Crystal; Space group; Functional; Cell volume per atom [Å³/atom]
Rb3PO4; Pmmn; r²SCAN; 18.8
HfMo2O8; P4/nnc; r²SCAN; 14.9
HoOF; Pnma; r²SCAN; 12.0
In2Hf4N3; R-3m; r²SCAN; 15.4
Mg5FeGeO8; Immm; HSE06; 10.0
Sc5Ge2S3; Cmmm; r²SCAN; 18.3
Zr2Ru3OsSi2; R3m; r²SCAN; 14.8
Na3AuGe5; P-62m; r2SCAN+rVV10; 19.7